Computed values

DD-RSH-CAM predicts that Al6N5As [R3] (-1% biaxial strain in the (0001) plane) has a calculated direct gap Eg,dir of 3.638 eV.
DFT-PBEsol gives Ge7SiC4 [P3m1] a softest optical mode frequency at q = 0 (negative if unstable) of 31.73 cm⁻¹.